- monoclinic ZrO2, Zr-vacancy-assisted migration of Zr-site Nb, path: the lowest for long-range travel along one line, charge -3: PBEsol (remark: a rival form or path lies close; not checked against measurements) migration volume (positive if pressure raises the barrier) 5.5 Å^3, rate of change of the diffusion barrier with equibiaxial tensile strain in the (001) plane 21 meV/%, slope of the hopping barrier versus tensile strain for uniaxial loading along [100] -58 meV/%
- beta-Ga2O3 [C2/m, No. 12], Ga-vacancy-assisted migration of Ga-site Zr, path: the lowest for long-range travel along one line, charge -2: HSE06 (remark: depends on the cell's size; a rival form or path lies close; not checked against measurements) migration volume (positive if pressure raises the barrier) 1.9 Å^3, rate of change of the diffusion barrier with equibiaxial tensile strain in the (001) plane 114 meV/%, slope of the hopping barrier versus tensile strain for uniaxial loading along [100] 90 meV/%
- diamond-cubic Ge [Fd-3m], Mn migration by the interstitial mechanism, path: the lowest for long-range travel, charge +2: r2SCAN (remark: this method missed its lab check) migration volume (positive if pressure raises the barrier) 4.9 Å^3, rate of change of the diffusion barrier with equibiaxial tensile strain in the (001) plane -28 meV/%, lower limit over orientations of the slope of hopping barrier versus tensile strain, uniaxial loading along [110] -17 meV/%, highest change in migration barrier per unit tensile strain over all orientations, uniaxial stress along [110] -11 meV/%
- bixbyite In2O3 [Ia-3], C migration by the interstitial mechanism, path: the lowest for long-range travel, charge +4: HSE06 (remark: a rival form or path lies close; not checked against measurements) migration volume (positive if pressure raises the barrier) -0.7 Å^3, rate of change of the diffusion barrier with equibiaxial tensile strain in the (001) plane, lowest value over orientations -78 meV/%, strain derivative of the migration barrier for biaxial strain in the (001) plane (tensile positive), maximum over orientations 64 meV/%, lower limit over orientations of the slope of hopping barrier versus tensile strain, uniaxial loading along [110] -57 meV/%, highest change in migration barrier per unit tensile strain over all orientations, uniaxial stress along [110] 100 meV/%
- HfSiO4 [I41/amd], F migration by the interstitial mechanism, path: the lowest for long-range travel along one line, charge +1: PBEsol (remark: a rival form or path lies close; not checked against measurements) migration volume (positive if pressure raises the barrier) -4.6 Å^3, rate of change of the diffusion barrier with equibiaxial tensile strain in the (001) plane 36 meV/%, lower limit over orientations of the slope of hopping barrier versus tensile strain, uniaxial loading along [100] 1 meV/%, highest change in migration barrier per unit tensile strain over all orientations, uniaxial stress along [100] 33 meV/%
- monoclinic HfO2 [P2_1/c, No. 14], Ti_i diffusion, path: the lowest for long-range travel along one line, charge +4: r2SCAN (remark: a rival form or path lies close; not checked against measurements) migration volume (positive if pressure raises the barrier) 9.3 Å^3, rate of change of the diffusion barrier with equibiaxial tensile strain in the (001) plane -7 meV/%, slope of the hopping barrier versus tensile strain for uniaxial loading along [100] -84 meV/%
- diamond cubic Si [Fd-3m], Cu migration by the interstitial mechanism, path: the lowest for long-range travel, charge +1: HSE06 (remark: the same calculation in r2SCAN missed its lab check) migration volume (positive if pressure raises the barrier) 3.5 Å^3, rate of change of the diffusion barrier with equibiaxial tensile strain in the (001) plane -27 meV/%, slope of the hopping barrier versus tensile strain for uniaxial loading along [110] -12 meV/%
- sapphire (Al2O3), O-vacancy-assisted migration of O-site S, path: the lowest for long-range travel, charge +2: HSE06 (remark: a rival form or path lies close; not checked against measurements) migration volume (positive if pressure raises the barrier) 4.1 Å^3, rate of change of the diffusion barrier with equibiaxial tensile strain in the (001) plane -198 meV/%, lower limit over orientations of the slope of hopping barrier versus tensile strain, uniaxial loading along [100] -105 meV/%, highest change in migration barrier per unit tensile strain over all orientations, uniaxial stress along [100] -33 meV/%
- ordered Hf0.5Zr0.5O2 [Pc, No. 7], Na_i diffusion, an ordered alloy, path: the lowest for long-range travel along one line, charge +1: r2SCAN (remark: a rival form or path lies close; not checked against measurements) migration volume (positive if pressure raises the barrier) 4.4 Å^3, rate of change of the diffusion barrier with equibiaxial tensile strain in the (001) plane -152 meV/%, slope of the hopping barrier versus tensile strain for uniaxial loading along [100] -109 meV/%
- fcc Ir [Fm-3m], Cu migration by the vacancy mechanism, path: the lowest for long-range travel, on Ir's site, paired with a vacancy of Ir: r2SCAN (remark: a rival form or path lies close; the same calculation in PBEsol missed its lab check) migration volume (positive if pressure raises the barrier) 2.3 Å^3, rate of change of the diffusion barrier with equibiaxial tensile strain in the (111) plane, lowest value over orientations -131 meV/%, strain derivative of the migration barrier for biaxial strain in the (111) plane (tensile positive), maximum over orientations -53 meV/%, lower limit over orientations of the slope of hopping barrier versus tensile strain, uniaxial loading along [100] -140 meV/%, highest change in migration barrier per unit tensile strain over all orientations, uniaxial stress along [100] 35 meV/%
- 4H-SiC, Sb_i diffusion, path: the lowest for long-range travel within one plane, charge +3: PBEsol (remark: a rival form or path lies close; not checked against measurements) migration volume (positive if pressure raises the barrier) 1.8 Å^3, rate of change of the diffusion barrier with equibiaxial tensile strain in the (001) plane -99 meV/%, lower limit over orientations of the slope of hopping barrier versus tensile strain, uniaxial loading along [100] -87 meV/%, highest change in migration barrier per unit tensile strain over all orientations, uniaxial stress along [100] 57 meV/%
- wurtzite GaN [P63mc], S migration by the vacancy mechanism, path: the lowest for long-range travel within one plane, on N's site, paired with a vacancy of N, charge +2: r2SCAN (remark: the pair may not be bound; a rival form or path lies close; not checked against measurements) migration volume (positive if pressure raises the barrier) 2.6 Å^3, rate of change of the diffusion barrier with equibiaxial tensile strain in the (001) plane -110 meV/%, lower limit over orientations of the slope of hopping barrier versus tensile strain, uniaxial loading along [100] -106 meV/%, highest change in migration barrier per unit tensile strain over all orientations, uniaxial stress along [100] 64 meV/%